Calculated properties

Within harmonic transition-state theory on rev-vdW-DF2, CNC(CH₂)NC* dissociation into CH₂CNC* and CN* on O-precovered Ru(0001) (9.8 O/nm²) (1.02 nm² surface supercell) (remark: this method missed its lab check on clean surfaces' barriers) is found to have a log10 of the forward rate constant in s⁻¹ (200 °C) of 1.3, a log10 of the forward rate constant in s⁻¹ (300 °C) of 3.3, a log10 of the forward rate constant in s⁻¹ (400 °C) of 4.7 and a log10 of the backward rate constant in s⁻¹ (300 °C, per site at unit coverages) of 13.1. Within optB88-vdW//rev-vdW-DF2, Ta(NH)F adsorbed on the nitrogen-terminated (101̄1) face of epsilon-phase TaN (remark: the same calculation in rev-vdW-DF2 missed its lab check) is found to have a formation energy (against Ta(s), HF(g), NH3(g) and H2(g)) of -3.51 eV. Within r2SCAN+rVV10, a surface Si atom (bonded to 4 Ni and Si, and to C of the adsorbate; 0.2 Å above the adsorbate-free surface's top heavy atom; one of 3 alike) beside intact adsorbed aniline on bare NiSi(010), in the setting Pnma, whose b is the shortest axis (coverage 0.89 per nm²) (remark: the thin slab distorts; the surface is metastable, as it has a lower form) is found to have a shortest bond length Si-Ni of 2.33 Å, a longest bond length Si-Ni of 2.52 Å, a bond length Si-Si of 2.45 Å and a bond length Si-C (to the adsorbate) of 2.05 Å. An O atom (bonded to 3 Ga; 3.86 Å from the defect) at an O vacancy (charge 0; the missing O was bonded to 4 Ga; nearest metals Ga at 1.4 Å, Ga at 2.0 Å, Ga at 2.1 Å, Ga at 2.2 Å and Ga at 3.4 Å) in Ga₂O₃ in the amorphous state was studied in LAK on r2SCAN geometries (remark: such values missed their lab check; a learned potential made the glass), where its quadrupole coupling C_Q of ¹⁷O equals 5.03 MHz. Within LAK on r2SCAN geometries, an In atom (bonded to 5 O at 2.06 to 2.22 Å) in amorphous indium zinc oxide with an atomic In:Zn ratio of 5:1 (defect-free, melt-quenched sample 2) (remark: such values missed their lab check, which had only other elements; a learned potential made the glass) is found to have a quadrupole coupling C_Q of ¹¹⁵In of 121 MHz. the gas-phase dissociative ionization e⁻ + P(tBu)Cl2 → P(tBu)Cl⁺ + Cl + 2 e⁻ was studied in r2SCAN-D4//ωB97X-D3(BJ) (remark: not checked against measurements), where its thermochemical threshold energy at 0 K equals 11.23 eV. Within HSE06 on r2SCAN geometries, a Ga atom (with a share of the trapped electrons; neighbours O at 1.90, 1.91 and 1.95 Å; nearest metal Zn at 2.36 Å; 3.81 Å from the defect) at an O vacancy holding one H (charge -1; as H on metal; the missing O was bonded to 2 In, 1 Ga and 1 Zn; nearest metals Ga at 1.8 Å, In at 1.9 Å, Zn at 2.6 Å, In at 3.0 Å and Ga at 3.6 Å) in amorphous indium gallium zinc oxide with an atomic ratio of In:Ga:Zn = 1:3:2 (remark: such values missed their lab check; a learned potential made the glass; it may ionize in a larger cell; metals trap two of the electrons, and in HSE06 such forms are almost never as stable as charge +1) is found to have a quadrupole coupling C_Q of ⁷¹Ga of -23.9 MHz and a field-gradient asymmetry η of 0.81. Within r2SCAN on HSE06 geometries, a vacancy of B next to a vacancy of N in h-BN (P63/mmc) (at the measured lattice, charge -1, spin 1/2, about C2v symmetry, nucleus: B with 3 N at 1.43 to 1.45 Å, 3.78 Å from the atom with the most spin, mean of 2 alike) (remark: in a test radical the isotropic part was over 25% off the all-electron value) is found to have an isotropic ¹¹B hyperfine coupling a of 2.11 MHz and an axial ¹¹B hyperfine coupling b (A∥ = a + 2b) of 0.54 MHz. a single W adatom on two layers of pseudomorphic Nb on W(110) was studied in r2SCAN+rVV10 (remark: the added element's arrangement is assumed), where its distance to the nearest Nb atom (at its lowest site) equals 2.45 Å, its height above the clean surface's outermost atom (at its lowest site) equals 1.71 Å, its Bader charge (at its lowest site) equals -0.57 e and its magnitude of its Hirshfeld spin moment (at its lowest site) equals 0.00 μB. Within r2SCAN meta-GGA, wurtzite ZnO co-doped with Na (8.33% of cation sites) and Ga (8.33% of cation sites) (fully relaxed Zn₄₀Na₄Ga₄O₄₈ supercell, one special quasi-random structure) (remark: the same calculation in r2SCAN+rVV10 missed its lab check) is found to have an optical permittivity perpendicular to c of 4.18 and an optical permittivity along c of 4.22. Within LAK on r2SCAN geometries, an O atom (bonded to 1 In and 2 Ga; 3.10 Å from the defect) at an O vacancy (charge 0; the missing O was bonded to 4 Ga; nearest metals Ga at 1.3 Å, Ga at 1.6 Å, Ga at 2.3 Å, Ga at 2.3 Å and Ga at 3.4 Å) in amorphous In-Ga oxide (In:Ga = 1:5) (remark: such values missed their lab check; a learned potential made the glass) is found to have a quadrupole coupling C_Q of ¹⁷O of 5.14 MHz. Within PBE0-D3(BJ), the gas-phase reaction SiBr4 + H2O → SiBr3(OH) + HBr (remark: not checked against measurements; the barrier from the reactants' complex may be much higher) is found to have an activation enthalpy at 298 K (one step, from separated reactants) of 73.7 kJ/mol and an activation entropy at 298 K and 1 bar (one step, from separated reactants) of -137 J/(mol K). Within RPBE, the bcc W(110) / 15.1 O atoms per nm² / fcc Cu(111) junction (listed from the bottom up, matched at 14:18 surface cells, strained by up to 1.3%, each crystal's close-packed rows turned from the last one's by 6°) (remark: the same calculation in r2SCAN missed its lab check; an idealized interface; a small or negative work is unsure) is found to have a work of separation (at the weakest cut) of 0.13 J/m². Within PBE0-D3(BJ), the gas-phase reaction Rh(CH2CHCH2)3 → RhH(CH2CHCH2)2 + CH2CCH2 (remark: not checked against measurements) is found to have a reaction enthalpy at 298 K of 187.8 kJ/mol and a reaction entropy at 298 K and 1 bar of 182 J/(mol K). Hf₀.₅Zr₀.₅O₂ (polar orthorhombic Pca2₁) doped with Be on 6.25% of the cation sublattice and charge-balanced by vacancies on 3.12% of O sites (fully relaxed Hf₁₅Zr₁₅Be₂O₆₂ supercell, one special quasi-random structure) was studied in HSE06 hybrid DFT (remark: not checked against measurements), where its lattice constant a equals 5.248 Å, its lattice constant b equals 5.043 Å and its lattice constant c equals 5.087 Å. A surface O atom (bonded to Si, and to Hf of the adsorbate; 0.1 Å above the adsorbate-free surface's top heavy atom) beside the adsorbed product of the step O-Hf(MeCp)2(OMe)* → O-HfH(MeCp)2* + H2C=O (earlier: Hf(MeCp)2Me(OMe) binds at O-H and loses Me as CH4) on α-cristobalite SiO2(101) with 4.9 single silanols per nm² (coverage 0.61 per nm²) was studied in r2SCAN+rVV10 (remark: the product may have lower forms), where its bond length O-Si equals 1.60 Å and its bond length O-Hf (to the adsorbate) equals 1.97 Å. Within DD-PBE0, interstitial O in amorphous In-Ga-Zn oxide (In:Ga:Zn = 4:1:1) (at a site where it rests at charge 0 as a peroxide ion, with O bonded to Ga at 1.94 Å, Zn at 2.11 Å, In at 2.47 Å, and O bonded to In at 2.25 Å, In at 2.29 Å, Fermi level at the conduction band minimum, against ½O2) (remark: a learned potential made the glass; not checked against measurements, and a related check on crystals missed; a single hole may be bound too weakly; one site in one model) is found to have a formation energy (charge -1) of -0.15 eV. Within r2SCAN-D4//ωB97X-D3(BJ), the gas-phase dissociative ionization e⁻ + Y(OMe)3 → Y(OMe)2 + OCH3⁺ (rearranged) + 2 e⁻ (remark: not checked against measurements) is found to have a thermochemical threshold energy at 0 K of 11.93 eV. The reaction [C4H9S]* + Ru(EtCp)2 → EtCp* + [C4H9S]Ru(EtCp) (Ru(EtCp)2 = bis(ethylcyclopentadienyl)ruthenium) at a full inhibitor layer of butanethiol (bound by BuSH + OH* → C4H9S* + H2O; 3.1 per nm²) on a-Ta₂O₅ with a surface OH coverage of 4.7 per nm² (1.27 nm² periodic slab, gas held at 10 Pa) was studied in transition-state theory on HSE06-D3(BJ)//r2SCAN+rVV10 (remark: not checked against measurements; from a constrained structure, not a true saddle; one patch of a glass that a learned potential made; the slab has a lower form; with estimated vibrations), where its log10 of the rate constant of the reaction from the adsorbed state in s⁻¹ (250 °C) equals -18.2. A surface Ti atom (bonded to 4 O, and to S of the adsorbate; 1.5 Å below the adsorbate-free surface's top heavy atom) beside the adsorbed product of the step OH* + EtSH → SEt* + H2O on hydroxylated anatase TiO₂(001) surface (4.7 terminal OH/nm²) (θ = 0.78 nm⁻²) was studied in r2SCAN+rVV10 (remark: the real surface's full reconstruction is left out; the product may have lower forms), where its shortest bond length Ti-O equals 1.76 Å, its longest bond length Ti-O equals 2.03 Å and its bond length Ti-S (to the adsorbate) equals 2.33 Å. Acetone adsorbed on bare TiN(100) (1.16 nm² cell, gas at 10 Pa) was studied in transition-state theory on rev-vdW-DF2//r2SCAN+rVV10 (remark: not checked against measurements), where its log10 of the equilibrium fractional coverage by the intact molecule, ignoring reactions (250 °C) equals -5.6. The reaction Si-O + NH3 → Si-NH2 + H-O of one molecule with one Si-O bond in amorphous Si4O5N2 (at one 1.62 Å bond picked as typical, with the attacked Si bonded to 3 O and 1 N, and the leaving O to 2 Si at an angle of 124° to the bond) was studied in transition-state theory on r2SCAN+rVV10 (remark: not checked against measurements; a learned potential made the glass; may be several orders of magnitude too high; the attacked bond doesn't fully break; no tunnelling or back reaction), where its log10 of the rate constant in s⁻¹ (once the molecule is beside the bond, 25 °C) equals -30.8 and its log10 of the rate per bond in s⁻¹ (in equilibrium with the gas at 1 bar, 25 °C) equals -34.3. Within B2GP-PLYP-D3(BJ)//ωB97X-D3(BJ), gaseous BH(OiPr) (name: hydrido(isopropoxo)boron) (remark: not checked against measurements) is found to have a vertical ionization energy of 7.64 eV, an adiabatic ionization energy of 5.91 eV, an adiabatic electron affinity of -0.02 eV and an anion vertical detachment energy of 0.29 eV. Within PBE0-D3(BJ) on r2SCAN+rVV10 geometries, the reaction P-O + NH3 → P-NH2 + H-O of one molecule with one P-O bond in phosphosilicate glass with one P to eight Si (modelled as Si32P4O74) (mean over 3 typical bonds) (remark: barely checked against measurements; the glass is a bond-switching model; probably about 0.2 eV too low, to judge by coupled cluster on molecules; at some sites a higher saddle may lie on the way; at some sites the H passes by way of another atom) is found to have a transition-state energy (relative to the free gas and the empty glass) of 1.53 eV. the splitting in aqueous solution, by the F⁻ anion with the NH₄⁺ cation, of the Si–N bond in the SiF₃-NHSiH₃ cluster used to model silicon nitride (3 additional explicit water molecules, 1 M preassociated etchant, associative pathway) was studied in r2SCAN-D4/SMD//B3LYP-D4 (remark: this method missed its lab check), where its Gibbs energy of the fourth intermediate relative to the separated reactants (adduct, 25 °C) equals -56.7 kJ/mol, its Gibbs energy of the fifth transition state relative to the separated reactants (Si-N breaks, 25 °C) equals -37.2 kJ/mol and its Gibbs energy of the product complex relative to the separated reactants (25 °C) equals -57.7 kJ/mol. interstitial O in a stack of amorphous Al2O3 between TiN(001) electrodes (2.5 Å inside the electrode from interface 1, 8.6×10¹³ per cm²) was studied in HSE06 hybrid DFT (remark: one site in one model; the defect moves or rebonds away from this site; includes a wider rearrangement of the stack; not checked against measurements), where its formation energy at the electrode's Fermi level (against O2 molecules) equals 0.86 eV. Within B2GP-PLYP-D3(BJ)//ωB97X-D3(BJ), the gas-phase dissociative electron attachment e⁻ + SiMe(OH) → SiMe + OH⁻ (remark: not checked against measurements) is found to have a thermochemical threshold energy at 0 K of 3.46 eV. Within r2SCAN + a Boltzmann size-effect model, orthorhombic V₃PN (Cmcm) ((100) surface orientation, [001] transport direction, no grain boundaries, purely diffuse surface scattering) (remark: not checked against measurements; its bulk resistivity comes from a calculation that missed its lab check; the mean free path is too short for Boltzmann transport to be reliable) is found to have a square-wire resistivity at 295 K (5 nm wide) of 65.9 μΩ cm, a square-wire resistivity at 295 K (10 nm wide) of 58.5 μΩ cm and a square-wire resistivity at 295 K (20 nm wide) of 55.0 μΩ cm. Within r2SCAN+SOC, CsCl-type CaHg (Pm3̄m) (DFT-r2SCAN optimised crystal structure) is found to have a product ρλ of resistivity and mean free path (constant mean free path) of 12.2 ×10⁻¹⁶ Ω m². Within DD-PBE0 on r2SCAN geometries, an extra Cu atom in hydrogenated amorphous silicon nitride (SiN:H) with 20% H (Fermi level at mid-gap) (remark: not checked against measurements; the glass is a bond-switching model; the guest binds to a flaw of the glass in some cells) is found to have a most stable charge state of 1 e. a perovskite superlattice with SrTiO₃ and BaTiO₃ layered parallel to the (110) plane (2 and 2 cation planes in turn, stress-free, space group Pc, pseudocubic axes a ≤ b) was studied in r2SCAN+rVV10 (remark: not checked against measurements), where its lattice constant a equals 3.955 Å, its lattice constant b equals 3.955 Å, its lattice constant c equals 3.943 Å, its volume per formula unit equals 61.67 Å³, its mean bond angle at the anions that join octahedra equals 173.9 degrees and its largest deviation of a cell angle from 90° equals 0.2 degrees. Within r2SCAN + Boltzmann transport, CsCl-type MgAu (remark: this method missed its lab check) is found to have an electron mean free path at 295 K, as ρλ over the phonon-limited resistivity of 15.3 nm and a current-weighted electron mean free path at 295 K of 16.4 nm.